Simulation summary

At the DFT (r2SCAN) level, an O atom (bonded to 2 In and 1 Zn at 1.97 to 2.20 Å) in low-density amorphous structure of InGaZnO$_{4}$ at 4.75 grams per cubic centimetre (quenched structure 1, no defects) (remark: such values missed their lab check; a learned potential made the glass) shows a ¹⁷O QCC (C_Q) of 5.94 MHz and an asymmetry parameter η of the electric field gradient tensor of 0.21.